Calculated properties

an unsupported (101) nanosheet comprising 8 cationic layers of orthorhombic Pca21-HfO₂ (polar axis c, with 1 × (3 O replaced by 2 N) on each face per 36 Å² cell, faces named by its polarization as cut) was studied in r2SCAN+rVV10 (remark: not checked against measurements; the film left that phase as it relaxed, and what it became depends on the search), where its layer-resolved ECoN, cation layer 7 from the positive (P+) polar surface equals 6.1 and its layer-resolved ECoN, cation layer 8 from the positive (P+) polar surface equals 4.7.

Within r2SCAN+rVV10, an unsupported (101) nanosheet comprising 12 cationic layers of orthorhombic Pca21-Hf₀.₅Zr₀.₅O₂ (polar axis c, Hf and Zr in alternate planes, with 1 × (F⁻ added on the positive face and O replaced by F on the negative face) per 37 Å² cell) (remark: not checked against measurements) is found to have a layer-resolved ECoN, cation layer 7 from the positive (P+) polar surface of 6.8, a layer-resolved ECoN, cation layer 8 from the positive (P+) polar surface of 6.8, a layer-resolved ECoN, cation layer 9 from the positive (P+) polar surface of 6.7, a layer-resolved ECoN, cation layer 10 from the positive (P+) polar surface of 6.8, a layer-resolved ECoN, cation layer 11 from the positive (P+) polar surface of 6.6 and a layer-resolved ECoN, cation layer 12 from the positive (P+) polar surface of 5.1.